First-principles data

r2SCAN+U predicts that RbFeSe₂O₇ (space group R-3m) (remark: has imaginary modes) has a most imaginary phonon frequency of -81 cm-1 and a highest phonon frequency of 974 cm-1.